* tetragonal sodium thioantimonate (space group P-421c, #114): HSE06 span of the voltage stability range referenced to Na 0.20 V